Simulation summary

- bare W(110) versus amorphous Si3N4 with 4.3 NH2 and 4.3 NH per nm², initial uptake of tetrakis(tert-butoxo)hafnium after the inhibitor 3-hexyne (100 Pa; a full layer wherever it stays), precursor at 10 Pa: transition-state theory on optB88-vdW//r2SCAN+rVV10 (no better than guessing on published processes) (remark: r2SCAN+rVV10 missed its lab check on sticking probabilities; first steps on ideal surfaces, not a film's selectivity; one patch of a glass that a learned potential made; the slab has a lower form; this approach missed its lab check on selectivity; uptake on W(110) is rough) decadic logarithm of the uptake rate ratio r(W(110))/r(Si₃N₄) at 150 °C -30.4, decadic logarithm of the uptake rate ratio r(W(110))/r(Si₃N₄) at 250 °C -26.4, decadic logarithm of the uptake rate ratio r(W(110))/r(Si₃N₄) at 350 °C -22.5